Simulation summary

Ca₂ZnGe₂O₇ (No. 113)
functional: r²SCAN+rVV10
magnetic moment per atom: 0.00 μB/atom